Calculated properties

[rev-vdW-DF2] Sc substituting for one Rh atom at a depth of 1.2 Å in Rh(110): height of Sc above the clean surface's top atoms = -1.03 Å, displacement of Sc from the lattice site = 0.17 Å, distance from Sc to the nearest Rh = 2.64 Å, Bader charge of Sc = 1.44 e, largest displacement of a host atom = 0.11 Å